DFT results

When Cl on C's site next to interstitial H in 4H-SiC (P63mc) (4H polytype, charge 0, Cs symmetry, local vibrational mode: the 3rd highest of 3, a bend or wag of H across its bond to Si) is calculated with r²SCAN, the harm. freq. is 1408 cm⁻¹ and the harmonic LVM frequency ω after D-for-H substitution at the defect is 1045 cm⁻¹.

We ran rev-vdW-DF2 on the band of the O-H stretch of hydrogen-bonded OH bonded to Si (one mode per cell) at the reacting site after the step O-H* + O-HfCl3* → (O)2HfCl2* + HCl (earlier: HfCl4 binds at O-H and loses Cl as HCl) on SiO₂ (amorphous, surface OH: 4.1 nm⁻²) (cell area 1.5 nm²) (remark: one small patch, and a learned potential made the glass; the product may have lower forms) and found that its bond length averaged over the stretching bonds is 0.985 Å.

When CCHCHCHCCHCHC* dissociation into CHCHCHC* and CCHCHC* on I-precovered Rh(111) (3.0 I/nm²) (surface cell area 1.01 nm²) is calculated with RPBE//rev-vdW-DF2 (remark: not checked against measurements), the ΔE_rxn (species adsorbed separately) is -0.38 eV.

When the reaction N-H* + MoCl5 → N-MoCl4* + HCl at a full inhibitor layer of benzotriazole (bound by benzotriazole + NH2* → C6H4N3* + NH3; 3.4 per nm²) on a-Si₃N₄ slab terminated by NH₂ (4.3 nm⁻²) and NH (4.3 nm⁻²) (1.16 nm² supercell) is calculated with r2SCAN+rVV10 (remark: an unconfirmed saddle; one patch of a glass that a learned potential made; the slab has a lower form), the Bader charge of the reacting N atom at the transition state is -1.93 e, the Bader charge of the reacting H atom at the transition state is 0.41 e, the Bader charge of the reacting Mo atom at the transition state is 2.09 e and the Bader charge of the reacting Cl atom at the transition state is -0.49 e.

We ran transition-state theory on r2SCAN+rVV10 on the reaction HfCl4 → HfCl3* + Cl* at a full inhibitor layer of butanethiol (bound by BuSH + OH* → C4H9S* + H2O; 5.2 per nm²), less one molecule per cell, on amorphous InGaZnO₄ with 6.9 OH per 100 Å² of surface (at a gas pressure of 10 Pa, in a 1.16 nm² simulation cell) (remark: not checked against measurements; from a constrained structure, not a true saddle; one patch of a glass that a learned potential made; the slab has a lower form; the top may be a constrained point on the way into the layer; with estimated vibrations) and found that its log10 of the site-normalised net rate (s⁻¹) at 150 °C, parallel reactions not considered is 2.7, its log10 of the site-normalised net rate (s⁻¹) at 250 °C, parallel reactions not considered is 2.0 and its log10 of the site-normalised net rate (s⁻¹) at 350 °C, parallel reactions not considered is 1.4.

When LiRh₂Ge (Fm-3m) (r²SCAN geometry) is calculated with PBEsol + Boltzmann transport with a constant mean free path (remark: the same calculation in r2SCAN missed its lab check), the apparent carrier density 1/(e·abs(⟨RH⟩)) at 295 K is 2.08 ×10²² cm⁻³ and the μH(295 K) per nm of mean free path is 2.73 cm² V⁻¹ s⁻¹.

When NaAg₂ (Fd-3m) (r²SCAN geometry) is calculated with PBEsol + Boltzmann transport with a constant mean free path (remark: not checked against measurements), the three-axis-averaged transverse orbital Δρ/ρ(0) at Bℓ = 100 T nm (ℓ the mean free path) is 1.1 %, the three-axis-averaged transverse orbital Δρ/ρ(0) at Bℓ = 1000 T nm (ℓ the mean free path) is 36 %, the longitudinal orbital magnetoresistance Δρ/ρ at Bℓ = 100 T nm, averaged over three axes is 0.42 % and the longitudinal orbital magnetoresistance Δρ/ρ at Bℓ = 1000 T nm, averaged over three axes is 22 %.

When 7.7 F atoms/nm² at the interface between FeB-type TiSi(010) and FeB-type TiSi(010) (stacking from bottom to top, close-packed rows parallel) is calculated with r²SCAN (remark: an idealized interface), the mean Bader net charge q of the F atoms in the interfacial layer is -0.79 e, the d_min(F-Si) is 2.60 Å and the d_min(F-Ti) is 1.95 Å.

When the step along [011] on the (100) surface of Cu (Fm-3m) (unreconstructed, one layer high, from the vicinal (11 -1 1) surface with terraces 13.9 Å wide) is calculated with GGA-PBEsol (remark: such dipoles came out smaller than the few measured ones), the dipole moment per step-edge period μ_step (positive for a work function decrease) is 0.036 D.

When a single Ru adatom at an A-type step on Ru(0001) is calculated with r2SCAN+rVV10 (remark: the slab's magnetism may be an artefact), the ΔE(terrace → step foot) is -1.152 eV.

We ran HSE06 on r2SCAN geometries on a Zn atom (bonded to 4 O; 2.51 Å from the defect) at an O vacancy holding one H (charge -1; as H on metal; the missing O was bonded to 4 Zn; nearest metals Zn at 1.5 Å, Zn at 1.7 Å, In at 2.1 Å, Zn at 2.7 Å and Zn at 3.3 Å) in amorphous In-Ga-Zn-O (In:Ga:Zn = 1:1:4) (remark: such values missed their lab check; a learned potential made the glass; it may ionize in a larger cell; metals trap two of the electrons, and in HSE06 such forms are almost never as stable as charge +1) and found that its nuclear quadrupole coupling constant C_Q of ⁶⁷Zn is 22.2 MHz.

When an O atom (neighbours Zn at 1.91 Å (which has 4 O), Zn at 1.97 Å (3 O), In at 2.18 Å (5 O), In at 2.48 Å (6 O); 3.02 Å from the defect) at interstitial H (charge -1; as H on metal; nearest metals Zn at 1.6 Å, Zn at 1.8 Å, In at 2.6 Å, In at 2.8 Å and Zn at 3.2 Å) in amorphous indium-zinc oxide (1:1 In:Zn) is calculated with HSE06 on r2SCAN geometries (remark: such values missed their lab check; a learned potential made the glass; usually not the lowest form at this charge; includes a lasting rearrangement of the glass), the ¹⁷O quadrupole coupling constant (C_Q) is 2.50 MHz and the η (EFG) is 0.68.